The Cd_Hf defect in monoclinic hafnium dioxide [P21/c] (total magnetization (μB): 0 for q = 0, 1 for q = -1) was studied in DD-r²SCAN (remark: a lower electronic state was found; one charge is never the lowest (negative U); such values missed their lab check), where its relaxation energy in charge state 0, from the equilibrium geometry of charge state -1 equals 2.44 eV.
Within HISS, the Si_i defect in beta-trisilicon tetranitride [P63/m] (spin magnetic moments of 1 and 0 μB in charge states -3 and -4, respectively, metastable in charge state -3) (remark: an unsure charge correction; such values missed their lab check) is found to have a relaxation energy in charge state -3, from the equilibrium geometry of charge state -4 of 1.16 eV, a HR factor, q = -3, starting at the q = -4 geometry of 22, an energy of the effective phonon mode at charge -3, 1D configuration coordinate for the -3/-4 transition of 46 meV, a relaxation energy in charge state -4, from the equilibrium geometry of charge state -3 of 1.07 eV, a HR factor, q = -4, starting at the q = -3 geometry of 20 and an energy of the effective phonon mode at charge -4, 1D configuration coordinate for the -3/-4 transition of 48 meV.
Within DD-r²SCAN, the Os_Si defect in low quartz (silicon dioxide) (spin magnetic moments of 3 and 2 μB in charge states -1 and -2, respectively, metastable in charge state -1) (remark: such values missed their lab check) is found to have a relaxation energy in charge state -1, from the equilibrium geometry of charge state -2 of 3.59 eV and a relaxation energy in charge state -2, from the equilibrium geometry of charge state -1 of 0.92 eV.